LDA predicts that Rb3LuCl6 (space group R-3) has a volume of 31.1 Å³/atom.